{"formula": "hexagonal K2TiSi3O9", "sg": "P6_3/m, no. 176", "xc": "HSE06, of the electrons alone, at long wavelengths", "optical anisotropy Δn": 0.067, "refractive index": 1.685}
{"formula": "Mg4NiGeH4", "sg": "P-42m", "xc": "r2SCAN+rVV10", "volume [Å3/atom]": 13.1}
{"formula": "orthorhombic Sr2LaH7", "sg": "Immm, no. 71", "xc": "hybrid DFT (HSE06)", "calculated bandgap energy [eV]": 1.63}
{"formula": "orthorhombic CaMgSi", "sg": "Pnma, no. 62", "xc": "DFT (PBEsol)", "magnetic moment per atom [μB per atom]": 0.00}
{"formula": "tetragonal BaB2Se4", "sg": "I4/m, no. 87", "xc": "r2SCAN+rVV10", "magnetic moment per atom [μB per atom]": 0.00}
{"formula": "Pd4Zn3I", "sg": "I4/mmm", "xc": "r2SCAN+rVV10, from the Fermi surface", "mean plasma frequency [eV]": 3.34}
{"formula": "cubic RhIrGa2", "sg": "Fm-3m, no. 225", "xc": "phonons alone in PBEsol, at 300 K", "electronic mean free path ℓ at T = 300 K [nm]": 13.9}
{"formula": "Ag2BiSbS4", "sg": "Imma", "xc": "hybrid DFT (HSE06)", "calculated bandgap energy [eV]": 1.01}
{"formula": "tetragonal MgAu2P4", "sg": "I4_1/a, no. 88", "xc": "DFT (r2SCAN)", "theoretical density [g/cc]": 5.80, "formation energy with respect to competing phases [meV per atom]": 138, "cohesive energy E_c [eV atom⁻¹]": 3.34}
{"formula": "ScGa2N3", "sg": "Cmc21", "xc": "hybrid DFT (HSE06)", "magnetic moment per atom [μB per atom]": 0.00}
{"formula": "SrInGaTe4", "sg": "I222", "xc": "hybrid DFT (HSE06)", "volume [Å3/atom]": 34.7}
{"formula": "tetragonal Th(CN2)2", "sg": "I4/mcm, no. 140", "xc": "r2SCAN+rVV10", "theoretical density [g/cc]": 5.75, "cohesive energy E_c [eV atom⁻¹]": 6.64}